Computed values

* CeGeO4 (space group I41/amd): HSE06 calculated least direct gap 3.43 eV, density 5.74 g/cm³, energy above competing phases 14 meV/atom